Computed values

crystal & symmetry & case & functional & remark & result \\
\hline
gas-phase ligand exchange MnCp2 + AlH3 → MnHCp + AlH2Cp & - & - & PW6B95-D3(BJ)//ωB97X-D3(BJ) & not checked against measurements; a ground state's spin is unsure & reaction enthalpy at 298 K 24.7 kJ/mol \\
densified form of amorphous SiO2 & - & reaction Si-O + H2 → Si-H + H-O of one molecule with one Si-O bond, mean over 3 typical bonds & r2SCAN+rVV10 & this method missed its lab check on reaction energies; the glass is a bond-switching model & reaction energy (from the free gas and the empty glass, negative if favourable) 1.86 eV \\
a shorted capacitor of polar (Pca21) Hf0.5Zr0.5O2 (001) between Mo(110) electrodes & - & 8 cation planes thick, ordered alloy, bcc Mo strained to fit the film, abrupt single-domain model, polarization counted from cubic fluorite, with La in place of all the outermost cations and 1/2 O removed for each outermost cation at its top interface, polarized toward the top interface & RPBE on r2SCAN+rVV10 geometries & not checked against measurements & out-of-plane electric field in the film (negative if it opposes the polarization) -0.1 MV/cm \\
Ru & P63/mmc & Cu-B pair (Cu on Ru's site and interstitial B), 96-site supercell & RPBE on rescaled r2SCAN geometries & not checked against measurements; only an order of magnitude, with no vibrational entropy & log10 of the equilibrium pairing constant (the pairs' concentration over the product of the lone atoms', all per host atom, in dilute solution at 100 °C) 3.2; log10 of the equilibrium pairing constant (the pairs' concentration over the product of the lone atoms', all per host atom, in dilute solution at 400 °C) 2.3 \\
single Y adatom on clean InP(110) & - & - & DFT (PBEsol) & the same calculation in r2SCAN+rVV10 missed its lab check on barriers; the adatom is metastable, as it's lower once it enters or rearranges the surface; it may sink or react before it hops; it lies within the top layers, so is no ordinary adatom & hopping diffusion barrier in the easiest direction 0.756 eV; hopping diffusion barrier in the second easiest direction 1.451 eV \\
free-standing (101) slab of polar orthorhombic (Pca21) ZrO2 with 6 cation layers & - & polar axis c, 1×2 cell, with 1 × (O²⁻ added on the positive face and O²⁻ taken off on the negative face) per 74 Å² cell & r2SCAN+rVV10 & not checked against measurements & surface stress along the cell's 5.06 Å edge (positive if tensile) -1.69 N/m; magnitude of the shear surface stress along the cell's 5.06 Å edge 0.19 N/m \\
monolayer CuBiP2S6 in the CuInP2S6 structure & - & lowest form kept from a search in a 2×1 cell, on the polar form's lattice, space group P21 & r2SCAN+rVV10 & not checked against measurements; only roughly relaxed, and may have returned to the polar or another known form & energy relative to the polar form 3 meV per 10-atom cell; magnitude of the electrostatic potential step across it 0.00 V; thickness between its outer atomic planes 3.88 Å \\
CoCl on Si-terminated CoSi2(111) with 3.6 preadsorbed N(CH3)2 per nm² & - & 1.12 nm² cell & RPBE//rev-vdW-DF2 & the same calculation in rev-vdW-DF2 missed its lab check on clean surfaces & formation energy (against Co(s), HCl(g) and H2(g)) -1.03 eV; change in adsorption energy from the clean surface (positive if weaker) -0.08 eV \\
ordered Mg0.5Zn0.5Se & P-4m2 & Ir_Mg center, an ordered alloy & DD-RSH-CAM & a charge may not be stable & highest stable charge 3 e \\
amorphous Al2O3 bearing 7.2 OH groups per square nanometer & - & O atom (bonded to C and Si) of intact adsorbed SiPh(OMe)3, coverage 0.45 per nm² & r2SCAN ΔSCF on r2SCAN+rVV10 geometries & not checked against measurements; one small patch, and a learned potential made the glass; the surface is metastable, as it has a lower form & core-level O 1s binding-energy shift (relative to O bonded to C and Si in gaseous SiPh(OMe)3) 0.16 eV; initial-state part of the O 1s shift (relative to O bonded to C and Si in gaseous SiPh(OMe)3) 0.84 eV; final-state (screening) part of the O 1s shift (relative to O bonded to C and Si in gaseous SiPh(OMe)3) -0.68 eV \\
gaseous MgCl(NH2) & - & name: amidochloromagnesium & binary-encounter-Bethe (BEB) theory on G0W0 levels//ωB97X-D3(BJ) & not checked against measurements & total electron-impact ionization cross section at 10 eV 0.0964 Å²; total electron-impact ionization cross section at 12 eV 0.507 Å²; total electron-impact ionization cross section at 15 eV 1.96 Å²; total electron-impact ionization cross section at 20 eV 4.24 Å²; total electron-impact ionization cross section at 30 eV 7.03 Å²; total electron-impact ionization cross section at 50 eV 9.02 Å² \\
the second transition state in the aqueous cleavage of the Si-O bond of SiH(GeH3)2-OH (a cluster model of SiGe) by water (helped by H3PO4) & - & 3 further explicit waters, etchant at 1 mol/L, associative path; at this point: Si-O breaks and H transfer & ωB97M-V/SMD//B3LYP-D4 & - & Si-O Wiberg bond order (bond to the leaving group) 0.23; intrinsic atomic orbital charge on the central Si 0.67 e; intrinsic atomic orbital charge on the leaving O -0.74 e \\
wurtzite aluminum nitride & - & Ge_Al-H_i associate, charge -1, spin 1/2, about Cs symmetry, nucleus: Al with 4 N at 1.84 to 1.91 Å, 3.3 Å from the atom with the most spin, mean of 2 alike & r2SCAN on HSE06 geometries & this charge is never the stable one; rough, as it's sensitive to the k-mesh; the isotropic part lacks core polarization & isotropic ²⁷Al hyperfine coupling a -6.23 MHz; axial ²⁷Al hyperfine coupling b (A∥ = a + 2b) -0.38 MHz \\
short-circuited MoSi2(110)/wurtzite Al0.86Sc0.14N(0001)/MoSi2(110) capacitor & - & 8 cation planes thick, ordered alloy with zigzag chains of the rarer cation, tetragonal MoSi2 strained to fit the film, abrupt single-domain model, planes counted from the interface that the polarization points away from & r2SCAN+rVV10 & not checked against measurements; the electrode is strained by up to 7.5%; an electrode reconstructed & out-of-plane polar cation-anion offset in cation plane 1 0.53 Å; out-of-plane polar cation-anion offset in cation plane 2 0.56 Å; out-of-plane polar cation-anion offset in cation plane 3 0.57 Å; out-of-plane polar cation-anion offset in cation plane 4 0.57 Å; out-of-plane polar cation-anion offset in cation plane 5 0.56 Å; out-of-plane polar cation-anion offset in cation plane 6 0.56 Å \\
half-reaction [TiCl3(H2O)3]⁺(aq) + e⁻ → [TiCl3(H2O)3](aq) & - & - & ωB97M-V/C-PCM//B3LYP-D4 with no outer waters and a literature proton hydration energy & the same calculation in ωB97M-V/SMD missed its lab check & standard reduction potential vs SHE 1.51 V \\
amorphous In-Ga-Zn oxide (In:Ga:Zn = 2:1:3) & - & O atom (bonded to 3 In and 1 Zn; 3.07 Å from the defect) at interstitial H (charge -1; as a hydroxyl; nearest metals In at 2.5 Å, In at 2.5 Å, Zn at 2.9 Å, In at 2.9 Å and Zn at 3.0 Å) & HSE06 on r2SCAN geometries & such values missed their lab check; a learned potential made the glass; metals trap two of the electrons, and in HSE06 such forms are almost never as stable as charge +1; includes a lasting rearrangement of the glass & quadrupole coupling C_Q of ¹⁷O 3.83 MHz \\
amorphous In-Zn oxide (In:Zn = 1:1) & - & O atom (bonded to 1 In and 2 Zn; 3.20 Å from the defect) at an O vacancy (charge +2; the missing O was bonded to 1 In and 2 Zn; nearest metals Zn at 2.1 Å, Zn at 2.1 Å, In at 2.5 Å, In at 3.4 Å and Zn at 3.5 Å) & LAK on r2SCAN geometries & such values missed their lab check; a learned potential made the glass & quadrupole coupling C_Q of ¹⁷O -3.08 MHz \\
Si–N bond cleavage by aqueous H2PO4⁻ in the silicon nitride cluster model Si(NH2)(OH)2-NH2 & - & 3 further explicit waters, etchant at 1 mol/L, associative path & PBE0-D3(BJ)/SMD//B3LYP-D4 & this method missed its lab check & Gibbs energy of the reactant complex relative to the separated reactants (25 °C) -3.2 kJ/mol; Gibbs energy of the first transition state relative to the separated reactants (Si-O forms, 25 °C) 24.2 kJ/mol; Gibbs energy of the first intermediate relative to the separated reactants (adduct, 25 °C) 17.8 kJ/mol; Gibbs energy of the second transition state relative to the separated reactants (H transfer, 25 °C) 19.6 kJ/mol; Gibbs energy of the second intermediate relative to the separated reactants (adduct, 25 °C) -30.3 kJ/mol; Gibbs energy of the third transition state relative to the separated reactants (Si-N breaks, 25 °C) -17.1 kJ/mol \\
(2×1)-reconstructed Si0.5Ge0.5(100) surface with each dimer atom terminated by one fluorine atom & - & etch step F2(g) → F (on a further Ge and a further Si) + F (on the site's neighbour Si), with the surface's Ge-Si parted (the first reaction of F2 near the Ge-Si dimer bond of (*Ge)(*Si)(*SiF)GeF), at a site with one Ge that starts bonded to F at 1.75, Si at 2.40, Si at 2.47 and Ge at 2.44 Å, 1.22 nm² cell & r2SCAN+rVV10 & one random arrangement of the alloy; the saddle may be that of another motion & change in the cell's outward dipole (at the transition state, from the surface before the step) 0.06 e Å; Hirshfeld charge of the reacting Ge atom (at the transition state) 0.18 e; Hirshfeld charge of the reacting Si atom (at the transition state) 0.20 e \\
bare tetragonal SrTiO3(001), SrO-ended & - & ordered monolayer of the amine C8H19N (R-NH2 → RNH2*, R = octyl) & BEEF-vdW on rev-vdW-DF2 geometries & this kind of calculation missed its lab check & packing density with the lowest energy per molecule (out of 3.3 and 4.95) 4.95 molecules/nm² \\
antipolar orthorhombic (Pbca) ZrO2 with Lu on 6.25% of the cation sites and compensating vacancies on 1.56% of the O sites & - & clamped to the polar phase's (001) plane at -2% biaxial strain, in its own lowest orientation, one quasi-random Zr30Lu2O63 cell & DFT-LDA & not checked against measurements & shortest edge of the pseudocubic cell 4.926 Å; middle edge of the pseudocubic cell 5.111 Å; longest edge of the pseudocubic cell 5.227 Å \\
anatase titanium dioxide & - & Sn_Ti center & DD-RSH-CAM & a further charge may be stable & highest stable charge 1 e \\
HfO2/SiO2 dielectric stack on the (001) surface of Si0.75Ge0.25 constrained in plane to the Si lattice constant & - & O atom (bonded to 1 Si at 1.62 Å and 1 Sb at 2.02 Å with an angle of 151°; bonded to the added Sb; at the Si0.75Ge0.25/SiO2 interface at the channel's upper face) at a Si dangling bond (backed by one Ge, one O and one Si) with Sb in place of the Si (charge 0; 0.3 Å into the Si0.75Ge0.25 from the Si0.75Ge0.25/SiO2 interface at the channel's upper face) in a stack & HSE06 ΔSCF & atoms' shifts narrowly missed their lab check; one small model of the interface; the alloy is an ordered stand-in & core-level O 1s binding-energy shift (relative to the same atom without the defect) -0.94 eV \\
zinc-blende gallium phosphide & - & Zr_Ga center, net spin 0 μB at charge +1 and 1 μB at charge 0 & DD-r2SCAN & from an extrapolated curve; such barriers missed their lab check, and real ones can be far lower & classical capture barrier from the configuration-coordinate curves (electron capture at charge +1) 2.13 eV \\
decomposition of adsorbed RuH2(PF3)2 to adsorbed RuH2(PF3) and adsorbed PF3 on Al/Ru-terminated RuAl(110) & - & - & harmonic transition-state theory on rev-vdW-DF2 & this method missed its lab check on barriers; a bond is so stretched that an adsorbate may be little more than its pieces; a ligand is bound by another atom than usual & log10 of the forward rate constant in s⁻¹ (200 °C) 12.4; log10 of the forward rate constant in s⁻¹ (300 °C) 12.5; log10 of the forward rate constant in s⁻¹ (400 °C) 12.5 \\
interstitially incorporated Co in amorphous Zn2SiO4 & - & mean over cells' lowest sites & r2SCAN meta-GGA & not checked against measurements; a learned potential made the glass & transition level above valence band (+3/+2) 0.02 eV \\
reaction Al(iPr-amd)* → Al* + iPr-amd* on Al-terminated Ni2Al3(10-11) & - & iPr-amd: N,N'-diisopropylacetamidinate & harmonic transition-state theory on r2SCAN+rVV10//rev-vdW-DF2 & the same calculation in rev-vdW-DF2 missed its lab check on barriers; DFT didn't follow the whole path & log10 of the forward rate constant in s⁻¹ (200 °C) 3.2; log10 of the forward rate constant in s⁻¹ (300 °C) 5.0; log10 of the forward rate constant in s⁻¹ (400 °C) 6.3; log10 of the backward rate constant in s⁻¹ (300 °C, per site at unit coverages) -1.9 \\
transition state of the gas-phase protolysis Sc(acac)3 + HCl → Sc(acac)2Cl + Hacac & - & singlet path; Hacac: acetylacetone (enol), acac: acetylacetonate & ωB97X-D3(BJ) & - & magnitude of the imaginary frequency 186 cm-1; total Hirshfeld charge on the first reactant's atoms 0.21 e \\
zircon-type hafnium silicate & - & P_Si-V_Hf associate, charge 0, spin 1/2, about C1 symmetry, nucleus: O with 1 Si at 1.63 Å and 2 Hf at 2.10 to 2.33 Å, 2.76 Å from the atom with the most spin & HSE06 hybrid DFT & this charge is never the stable one; the sign means little, as η is near 1 & quadrupole coupling eQVzz/h of ¹⁷O 2.90 MHz; field-gradient asymmetry η 0.91 \\
HfZrO4 & Pc & N on O's site next to Sc on Hf's site, polar orthorhombic phase, Hf and Zr in alternate (001) planes, charge +2, at a 3-fold site of O, C1 symmetry & RPBE at r2SCAN's lattice & - & mean distance from N to 2 O neighbours (for the defect's N) 1.472 Å \\
the reaction 5 MoOCl4(g) + 4 Si2Cl6(g) + 17 H2(g) → Mo5Si3(s) + 5 SiCl4(g) + 24 HCl(g) + 5 H2O(g) & - & - & rev-vdW-DF2 & this method missed its lab check, putting depositions too far uphill & electronic reaction energy 3.53 eV; reaction free energy with each gas at 1 bar (200 °C) -1.54 eV; reaction free energy with each gas at 1 bar (300 °C) -2.75 eV; reaction free energy with each gas at 1 bar (400 °C) -3.93 eV \\
NH2NH adsorbed on a (321) molybdenum surface already carrying 1.8 acetylacetonate groups per square nanometer & - & 1.67 nm² cell, acac: acetylacetonate & rev-vdW-DF2 & this method missed its lab check on clean surfaces; the layer has a lower arrangement that the search missed & formation energy (against NH3(g) and H2(g)) -0.19 eV \\